DFT results

aqueous [YF4(H2O)3]⁻ ion, distorted capped trigonal prismatic, singlet by B3LYP-D4/C-PCM with no outer waters -> shortest bond length from Y to F 2.139 Å, longest bond length from Y to F 2.253 Å, shortest bond length from Y to water 2.474 Å, longest bond length from Y to water 2.594 Å